PBEsol predicts that the point defect Ti_Al in A15 AlMo3 (substituted fraction x = 1/8) has a density of states within about 0.4 eV of the Fermi energy of 0.462 states/eV per atom.
r2SCAN gives rhombohedral GaY8Te4S3 (R-3m, #166) a density of states within about 0.4 eV of the Fermi energy of 0.362 states/eV per atom.
PBEsol gives orthorhombic AlCoO4 (Cmmm, #65) a density of states within about 0.4 eV of the Fermi energy of 0.572 states/eV per atom, a spin polarisation near the Fermi level of -34.57 %, a polycrystalline shear modulus in the Voigt-Reuss-Hill approximation of 103.3 GPa, an E_Hill of 267.7 GPa, a max. atomic spin moment ms of 0.870 μ_B and a VRH Poisson's ratio of 0.295.
HSEsol predicts that the point defect v_Ta^{0} in trigonal Mo2Ta (P-3m1, #164) (supercell of 36 atoms) has a density of states within about 0.4 eV of the Fermi energy of 0.495 states/eV per atom.